First-principles data

1. isolated neutral Zn–Ru diatomic system, lowest electronic state found, unrestricted calculation: scalar-relativistic CCSD(T) (remark: unlike r2SCAN's) N↑ − N↓ at 0.4 Å separation 0.00
2. gas-phase reaction Al(CH3CH(CH3)O)I2 → Al(CH3CHO)I2 + CH3: r2SCAN+rVV10//PBE0-D3(BJ) (remark: not checked against measurements) ΔH_298K of reaction 327.5 kJ mol⁻¹
3. N diffusing outward at the Rh(111) surface, nitrogen at 1.8 atoms per nm², moving from its lowest energy minimum at depths of 2.15 to 4.3 Å to its lowest at depths up to 2.15 Å: r2SCAN+rVV10 on rescaled rev-vdW-DF2 geometries (remark: the slab may have a lower magnetic state) overall activation barrier Ea (not ZPE-corrected) 1.82 eV
4. N_O defect in a-In-Ga-Zn-O with a cation ratio of In:Ga:Zn = 4:2:3, charge 0, with N bonded to Zn at 2.00 Å, In at 2.17 Å, In at 2.20 Å, In at 2.36 Å: r2SCAN meta-GGA (remark: a learned potential made the glass) Bader charge on that N atom -1.19 e
5. gaseous SeHF⁺, doublet, cation of: fluorohydridoselenium: ωB97X-D3(BJ) vibrational wavenumber in the harmonic approximation (mode 1 out of 3, lowest first) 813 cm⁻¹, vibrational wavenumber in the harmonic approximation (mode 2 out of 3, lowest first) 914 cm⁻¹, vibrational wavenumber in the harmonic approximation (mode 3 out of 3, lowest first) 2384 cm⁻¹
6. Sr-doped antipolar orthorhombic Pbca HfO₂ with 3.12% Sr on the cation sites and 1.56% charge-compensating O vacancies on the O sites, in-plane lattice fixed to the polar phase's (001) plane at +3% biaxial strain, most stable orientation of this phase, one Hf₃₁SrO₆₃ special quasirandom structure: DFT-LDA (remark: not checked against measurements) energy referenced to the polar Pca21 film -41.9 meV per formula unit
7. amorphous InGaZnO₄ (quenching rate = 3 K/ps) with one O atom replaced by F, EF at CBM, vs. ½F₂ and ½O₂, original O-site coordination: 1 Zn (1.97 Å) + 3 In (2.10, 2.27, 2.45 Å): HSE06 hybrid DFT (remark: a learned potential made the glass; not checked against measurements; one site in one model; includes a lasting rearrangement of the glass) formation energy in charge state -1 -0.30 eV
8. β-Si3N4 [P63/m], P on N's site, charge +1, spin 1/2, on the N site with 3 Si at a mean 1.73 Å, about C3h symmetry, nucleus: P with 3 Si at 2.12 to 2.13 Å, part of the defect and with the most spin: DD-PBE0 on HSE06 geometries (remark: this charge is never the stable one) Voronoi atomic spin population ρ 0.641 electrons
9. aqueous half-reaction [VF3(H2O)3] + e⁻ ⇌ [VF3(H2O)3]⁻: ωB97M-V/SMD//B3LYP-D4 with 12 explicit outer waters (remark: the method's mean absolute error on like measurements is 0.19 V) standard electrode potential relative to the standard hydrogen electrode (SHE) -0.67 V
10. bare 4H-SiC(11-20), recoil ejection of C from the surface, topmost C, bonded to 3 Si atoms of the slab, initial velocity along the outward normal, 1.07 nm² supercell, T = 0 K: r2SCAN meta-GGA (remark: on a coarse k-mesh that may miss the band edges) calculated energy gap of the slab prior to the recoil event 1.39 eV
11. amorphous phase of In-Ga-Zn-O with 2:1:1 cation stoichiometry, Zn atom (neighbours O at 1.88, 2.04, 2.18 and 2.21 Å; H at 1.93 Å; nearest metal Ga at 2.85 Å; 1.93 Å from the defect) at an O vacancy holding one H (charge +1; as H on metal; the missing O was bonded to 2 In and 2 Zn; nearest metals Zn at 2.0 Å, In at 2.2 Å, In at 2.2 Å, Zn at 2.5 Å and Zn at 3.5 Å): r2SCAN ΔSCF (remark: not checked against measurements; a learned potential made the glass; without the cell's charged background, about 0.2 eV higher per unit of positive charge) ΔBE(Zn 2p) relative to the Zn mean in the defect-free film 0.54 eV
12. gaseous Sc(OMe)3, name: trimethoxoscandium: ωB97M-V//ωB97X-D3(BJ) energy of the relaxed cation relative to the cation at the neutral geometry -0.51 eV